Calculated properties

## Si2CGe [P3m1], (11-20) slab, 6.9 Å slab
GGA-PBE results
E_vac − E_CBM: 4.29 eV

## CaNiPI [R3m], freestanding sheet, 3L
PBE+D3(BJ) results
average nearest-neighbor distance ⟨d_NN⟩: 2.622 Å
thickness t measured between outermost atomic centres: 18.84 Å
average interlayer spacing: 7.329 Å